First-principles data

Compound, Symmetry, Case, Method, Remark, Result
Ba3Pd2Ga2, No. 71, "(100) face, 10.9-Å-thick slab", r2SCAN+SOC, doubtful: it includes the strain energy of another functional's geometry, surface energy γ 0.6 J/m²
ordered Hf0.75Zr0.25S1.25Se0.75, No. 156, "neutral S_Se (site 3 of 3), 36 atoms per supercell", r2SCAN+D3(BJ), -, average outward breathing displacement of the defect's nearest neighbours -0.033 Å; largest displacement of a host atom 0.035 Å
HgIn2PbCl4, C2/m, -, r2SCAN+SOC, doubtful: it includes the strain energy of another functional's geometry, heat of formation -0.9 eV atom⁻¹
PbZnS2, No. 156, "Cl_S (site 4 of 4), 1/16 substitution", r2SCAN+D3(BJ), -, substitution energy 0.0 eV
Ta3W4Cr, P4/mmm, -, PET-OMat-S (machine-learned potential), -, elastic constant C44 71.89 GPa; VRH Poisson's ratio 0.355; polycrystalline longitudinal elastic wave velocity vl 4.576 km/s; transverse sound velocity vt of the polycrystalline aggregate 2.171 km/s; ΘD (elastic) 286.7 K
In5Al2P4Sb3, No. 8, "neutral In_Al (next to 4 P), 42-atom host supercell, chemical potentials taken from the elemental phases", DFT-HSE06, doubtful: it includes the strain energy of another functional's geometry, formation energy 0.2 eV
BaCuPS4, No. 82, -, DFT-r2SCAN, -, a-axis lattice constant 6.803 Å; c-axis lattice parameter 7.947 Å
NbVO5, No. 31, -, SOGGA, -, hole eff. mass (directional harmonic avg.) 2.239 m0
Cs2NiBr5, No. 107, -, DFT-PBEsol, -, Voigt–Reuss–Hill shear modulus 5.48 GPa; VRH Young's modulus 14.11 GPa; elastic constant C11 16.43 GPa; elastic constant C12 6.81 GPa; elastic constant C13 9.09 GPa; elastic constant C33 16.68 GPa
ZrPdNiSn, F-43m, -, DFT-PBEsol, -, volume per atom 16 Å^3/atom
Sn3Se4S2, No. 8, -, r2SCAN+D3(BJ), -, heat of formation -0.5 eV atom⁻¹
GeSi2, No. 10, "neutral V_Si (next to 2 Ge and 2 Si), Ge-rich limit, 48-atom supercell", DFT-HSE06, doubtful: it includes the strain energy of another functional's geometry, formation energy 3.8 eV